| compound | symmetry | functional | remark | magnetic moment per atom [μ_B/atom] |
|---|---|---|---|---|
| LiBaSmSe3 | Cmcm | PBE | 4f moments left out | 0.0 |
| magnesia | F4̄3m | r2SCAN+U | - | 0.0 |
| Mn₂CoBe₃ | P6₃/mmc | r²SCAN | - | 0.0 |
| Sc₂Fe₃Si | P6₃/mmc | r²SCAN | - | 0.0 |